Calculated properties

Formula; Space group; Case; Functional; Result
CdF12Ni3Rb4; R-3m; -; r²SCAN; largest spin moment on one atom 1.750 μB
BaCaHf2O6; P4/mmm; -; r²SCAN; lowest optical phonon at the zone centre (negative if imaginary) -141.3 cm⁻¹
N6NbTa5; Cm; -; GGA-PBEsol; "shortest distance from Nb to its first shell of neighbours 2.164 Å; longest distance from Nb to its first shell of neighbours 2.166 Å"
GaInO3; R-3; under biaxial strain of +1.2% in the (0001) plane; GGA-PBE; mean electron effective mass 0.17 m_e